Computed values

| Formula | Space group | Case | Functional | Remark | Result |
|---|---|---|---|---|---|
| cubic Y2O3 | Ia-3 | Cu on Y's site, on the Y site with 6 O neighbours at a mean 2.28 Å, net spin 1 μB at charge +1 and 2 μB at charge 0, in a metastable form at charge 0 | r2SCAN | a lower electronic state was found; from an extrapolated curve; such values missed their lab check | lattice relaxation energy in charge state +1, starting from the relaxed structure of charge state 0 0.94 eV |
| BN | F-43m | Mg on B's site, net spin 1 μB at charge 0 and 0 μB at charge -1 | r2SCAN | depends on the cell's size; such values missed their lab check | lattice relaxation energy in charge state 0, starting from the relaxed structure of charge state -1 0.21 eV; Huang–Rhys factor in charge state 0, starting from the geometry of charge state -1 1.6; effective vibrational energy ħΩ of the charge 0 state along the 0/-1 configuration coordinate 97 meV; lattice relaxation energy in charge state -1, starting from the relaxed structure of charge state 0 0.25 eV; Huang–Rhys factor in charge state -1, starting from the geometry of charge state 0 1.8; effective vibrational energy ħΩ of the charge -1 state along the 0/-1 configuration coordinate 120 meV |
| α-germanium | - | C on a lattice site paired with C on a lattice site, net spin moment: 1 μB for charge -1, 0 μB for charge -2 | HSE06 | the spin is unsure; the pair isn't bound at some charges; such values missed their lab check | lattice relaxation energy in charge state -1, starting from the relaxed structure of charge state -2 0.12 eV; Huang–Rhys factor in charge state -1, starting from the geometry of charge state -2 5.7; effective vibrational energy ħΩ of the charge -1 state along the -1/-2 configuration coordinate 21 meV; lattice relaxation energy in charge state -2, starting from the relaxed structure of charge state -1 0.13 eV; Huang–Rhys factor in charge state -2, starting from the geometry of charge state -1 5.9; effective vibrational energy ħΩ of the charge -2 state along the -1/-2 configuration coordinate 23 meV |
| zinc-blende ZnSe | F-43m | P on Se's site, net spin 0 μB at charge +1 and 1 μB at charge 0 | DD-r2SCAN | such values missed their lab check | lattice relaxation energy in charge state 0, starting from the relaxed structure of charge state +1 2.65 eV |
| β-silicon nitride | No. 176 | O in an interstitial position paired with a P-for-Si substitution, net spin moment: 1 μB for charge 0, 0 μB for charge -1 | HISS | it has rearranged away from the named sites; such values missed their lab check | lattice relaxation energy in charge state 0, starting from the relaxed structure of charge state -1 0.99 eV; Huang–Rhys factor in charge state 0, starting from the geometry of charge state -1 13; effective vibrational energy ħΩ of the charge 0 state along the 0/-1 configuration coordinate 72 meV; lattice relaxation energy in charge state -1, starting from the relaxed structure of charge state 0 1.04 eV; Huang–Rhys factor in charge state -1, starting from the geometry of charge state 0 12; effective vibrational energy ħΩ of the charge -1 state along the 0/-1 configuration coordinate 79 meV |
| ordered Hf0.5Zr0.5O2 | No. 7 | O interstitial, spin magnetic moments of 0 and 1 μB in charge states +2 and +1, respectively, metastable in charge state +1 | DD-r2SCAN | one charge is never the lowest (negative U); from an extrapolated curve; such values missed their lab check | lattice relaxation energy in charge state +2, starting from the relaxed structure of charge state +1 2.73 eV; Huang–Rhys factor in charge state +2, starting from the geometry of charge state +1 38 |
| α-quartz silica | - | F in an interstitial position paired with a C-for-Si substitution, net spin moment: 1 μB for charge -2, 0 μB for charge -3 | r2SCAN | it has rearranged away from the named sites; the pair isn't bound at some charges; an unsure charge correction; such values missed their lab check | lattice relaxation energy in charge state -2, starting from the relaxed structure of charge state -3 2.94 eV |
| cubic scandium oxide | - | vacant Sc site, Sc site with O coordination number 6 and average bond distance 2.12 Å, supercell moment 0 μB for charge -1, 1 μB for charge -2, metastable atomic arrangement for charge -2 | HISS | one charge is never the lowest (negative U); a lower electronic state was found; such values missed their lab check | lattice relaxation energy in charge state -1, starting from the relaxed structure of charge state -2 3.46 eV; lattice relaxation energy in charge state -2, starting from the relaxed structure of charge state -1 4.43 eV |
| wurtzite gallium nitride | - | Zn-for-Ga substitution paired with a Be-for-Ga substitution, net spin moment: 0 μB for charge 0, 1 μB for charge -1 | DD-r2SCAN | one charge is never the lowest (negative U); such values missed their lab check | lattice relaxation energy in charge state -1, starting from the relaxed structure of charge state 0 3.57 eV |
| α-alumina | No. 167 | Te-for-O substitution, net spin moment: 0 μB for charge 0, 1 μB for charge -1 | r2SCAN | one charge is never the lowest (negative U); one charge would lose its carrier to a band; from an extrapolated curve; such values missed their lab check | lattice relaxation energy in charge state -1, starting from the relaxed structure of charge state 0 3.07 eV |
| 2H-tungsten disulfide | - | H in an interstitial position, spin magnetic moments of 0 and 1 μB in charge states +1 and 0, respectively, metastable in charge state +1 | r2SCAN | from an extrapolated curve; such values missed their lab check | lattice relaxation energy in charge state 0, starting from the relaxed structure of charge state +1 0.52 eV |
| monoclinic zirconia | No. 14 | Mn-for-Zr substitution, net spin moment: 1 μB for charge +2, 2 μB for charge +1 | HSE06 | the spin is unsure; may be a broken-symmetry spin state; such values missed their lab check | lattice relaxation energy in charge state +2, starting from the relaxed structure of charge state +1 0.92 eV; Huang–Rhys factor in charge state +2, starting from the geometry of charge state +1 23; effective vibrational energy ħΩ of the charge +2 state along the +2/+1 configuration coordinate 32 meV; lattice relaxation energy in charge state +1, starting from the relaxed structure of charge state +2 1.01 eV; Huang–Rhys factor in charge state +1, starting from the geometry of charge state +2 23; effective vibrational energy ħΩ of the charge +1 state along the +2/+1 configuration coordinate 38 meV |
| silicon-I | - | O in an interstitial position paired with In on a lattice site, net spin moment: 0 μB for charge +1, 1 μB for charge 0 | DD-r2SCAN | such values missed their lab check | lattice relaxation energy in charge state +1, starting from the relaxed structure of charge state 0 0.18 eV; Huang–Rhys factor in charge state +1, starting from the geometry of charge state 0 12; effective vibrational energy ħΩ of the charge +1 state along the +1/0 configuration coordinate 15 meV; lattice relaxation energy in charge state 0, starting from the relaxed structure of charge state +1 0.29 eV; Huang–Rhys factor in charge state 0, starting from the geometry of charge state +1 16; effective vibrational energy ħΩ of the charge 0 state along the +1/0 configuration coordinate 18 meV |
| rutile TiO2 | P42/mnm | vanadium (V, which isn't a vacancy) on Ti's site, net spin 1 μB at charge 0 and 2 μB at charge -1 | HSE06 | depends on the cell's size; such values missed their lab check | lattice relaxation energy in charge state 0, starting from the relaxed structure of charge state -1 1.03 eV; Huang–Rhys factor in charge state 0, starting from the geometry of charge state -1 31; effective vibrational energy ħΩ of the charge 0 state along the 0/-1 configuration coordinate 27 meV; lattice relaxation energy in charge state -1, starting from the relaxed structure of charge state 0 1.20 eV; Huang–Rhys factor in charge state -1, starting from the geometry of charge state 0 43; effective vibrational energy ħΩ of the charge -1 state along the 0/-1 configuration coordinate 23 meV |
| hexagonal lanthanum oxide | No. 164 | C-for-O substitution, spin magnetic moments of 0 and 1 μB in charge states +6 and +5, respectively, metastable in charge state +6 | r2SCAN | one charge is never the lowest (negative U); an unsure charge correction; such values missed their lab check | lattice relaxation energy in charge state +6, starting from the relaxed structure of charge state +5 2.05 eV; Huang–Rhys factor in charge state +6, starting from the geometry of charge state +5 50; effective vibrational energy ħΩ of the charge +6 state along the +6/+5 configuration coordinate 38 meV; lattice relaxation energy in charge state +5, starting from the relaxed structure of charge state +6 1.41 eV; Huang–Rhys factor in charge state +5, starting from the geometry of charge state +6 33; effective vibrational energy ħΩ of the charge +5 state along the +6/+5 configuration coordinate 39 meV |
| bixbyite indium oxide | - | vacant O site paired with a N-for-O substitution, spin magnetic moments of 1 and 0 μB in charge states +2 and +1, respectively, metastable in charge state +1 | HSE06 | one charge is never the lowest (negative U); such values missed their lab check | lattice relaxation energy in charge state +2, starting from the relaxed structure of charge state +1 0.96 eV; Huang–Rhys factor in charge state +2, starting from the geometry of charge state +1 34; effective vibrational energy ħΩ of the charge +2 state along the +2/+1 configuration coordinate 24 meV; lattice relaxation energy in charge state +1, starting from the relaxed structure of charge state +2 1.03 eV; Huang–Rhys factor in charge state +1, starting from the geometry of charge state +2 29; effective vibrational energy ħΩ of the charge +1 state along the +2/+1 configuration coordinate 32 meV |
| 4H-silicon carbide | - | C interstitial paired with a Sc-for-Si substitution, at a cubic (k) Si lattice site, total spin moment 0 μB in the -1 charge state and 1 μB in the -2 charge state | HSE06 | such values missed their lab check | lattice relaxation energy in charge state -1, starting from the relaxed structure of charge state -2 0.48 eV; Huang–Rhys factor in charge state -1, starting from the geometry of charge state -2 8.4; effective vibrational energy ħΩ of the charge -1 state along the -1/-2 configuration coordinate 52 meV; lattice relaxation energy in charge state -2, starting from the relaxed structure of charge state -1 0.44 eV; Huang–Rhys factor in charge state -2, starting from the geometry of charge state -1 8.1; effective vibrational energy ħΩ of the charge -2 state along the -1/-2 configuration coordinate 48 meV |
| wurtzite AlN | P63mc | Ge on Al's site next to a vacancy of N, net spin 1 μB at charge -1 and 0 μB at charge -2, in a metastable form at charge -1 | r2SCAN | one charge is never the lowest (negative U); such values missed their lab check | lattice relaxation energy in charge state -1, starting from the relaxed structure of charge state -2 0.92 eV; Huang–Rhys factor in charge state -1, starting from the geometry of charge state -2 27; effective vibrational energy ħΩ of the charge -1 state along the -1/-2 configuration coordinate 29 meV; lattice relaxation energy in charge state -2, starting from the relaxed structure of charge state -1 0.97 eV; Huang–Rhys factor in charge state -2, starting from the geometry of charge state -1 30; effective vibrational energy ħΩ of the charge -2 state along the -1/-2 configuration coordinate 27 meV |
| sinoite (disilicon dinitride oxide) | - | P-for-Si substitution, net spin moment: 0 μB for charge +1, 1 μB for charge 0 | HISS | one charge is never the lowest (negative U); such values missed their lab check | lattice relaxation energy in charge state +1, starting from the relaxed structure of charge state 0 2.98 eV; Huang–Rhys factor in charge state +1, starting from the geometry of charge state 0 53; effective vibrational energy ħΩ of the charge +1 state along the +1/0 configuration coordinate 53 meV; effective vibrational energy ħΩ of the charge 0 state along the +1/0 configuration coordinate 52 meV; PL band width W(0 K) for hole capture by the 0 state 0.90 eV |
| rutile SnO2 | P42/mnm | Ga on Sn's site, net spin 1 μB at charge 0 and 0 μB at charge -1 | HSE06 | from an extrapolated curve; such values missed their lab check | lattice relaxation energy in charge state 0, starting from the relaxed structure of charge state -1 1.08 eV; Huang–Rhys factor in charge state 0, starting from the geometry of charge state -1 33 |
| wurtzite zinc oxide | - | Ni-for-Zn substitution, net spin moment: 3 μB for charge +1, 2 μB for charge 0 | HSE06 | such values missed their lab check | lattice relaxation energy in charge state +1, starting from the relaxed structure of charge state 0 0.88 eV; Huang–Rhys factor in charge state +1, starting from the geometry of charge state 0 16; effective vibrational energy ħΩ of the charge +1 state along the +1/0 configuration coordinate 51 meV; lattice relaxation energy in charge state 0, starting from the relaxed structure of charge state +1 0.93 eV; Huang–Rhys factor in charge state 0, starting from the geometry of charge state +1 18; effective vibrational energy ħΩ of the charge 0 state along the +1/0 configuration coordinate 49 meV |
| β-Ga2O3 | C2/m | S on O's site next to a vacancy of Ga, on the Ga site with 4 O neighbours at a mean 1.84 Å and the O site with 3 Ga neighbours at a mean 1.87 Å, net spin 1 μB at charge 0 and 0 μB at charge -1 | DD-r2SCAN | the same atoms are lower as another defect; such values missed their lab check | lattice relaxation energy in charge state 0, starting from the relaxed structure of charge state -1 1.28 eV; Huang–Rhys factor in charge state 0, starting from the geometry of charge state -1 41; effective vibrational energy ħΩ of the charge 0 state along the 0/-1 configuration coordinate 26 meV; lattice relaxation energy in charge state -1, starting from the relaxed structure of charge state 0 1.40 eV; Huang–Rhys factor in charge state -1, starting from the geometry of charge state 0 42; effective vibrational energy ħΩ of the charge -1 state along the 0/-1 configuration coordinate 29 meV |
| zincblende gallium phosphide | - | Rh-for-Ga substitution, net spin moment: 3 μB for charge -1, 2 μB for charge -2 | HSE06 | such values missed their lab check | lattice relaxation energy in charge state -1, starting from the relaxed structure of charge state -2 0.20 eV; Huang–Rhys factor in charge state -1, starting from the geometry of charge state -2 11; effective vibrational energy ħΩ of the charge -1 state along the -1/-2 configuration coordinate 16 meV; lattice relaxation energy in charge state -2, starting from the relaxed structure of charge state -1 0.19 eV; Huang–Rhys factor in charge state -2, starting from the geometry of charge state -1 11; effective vibrational energy ħΩ of the charge -2 state along the -1/-2 configuration coordinate 16 meV |
| rhombohedral perovskite lanthanum aluminate | - | Mn-for-Al substitution, net spin moment: 4 μB for charge 0, 5 μB for charge -1 | HSE06 | such values missed their lab check | lattice relaxation energy in charge state 0, starting from the relaxed structure of charge state -1 1.41 eV; Huang–Rhys factor in charge state 0, starting from the geometry of charge state -1 38; effective vibrational energy ħΩ of the charge 0 state along the 0/-1 configuration coordinate 32 meV; lattice relaxation energy in charge state -1, starting from the relaxed structure of charge state 0 1.50 eV; Huang–Rhys factor in charge state -1, starting from the geometry of charge state 0 42; effective vibrational energy ħΩ of the charge -1 state along the 0/-1 configuration coordinate 31 meV |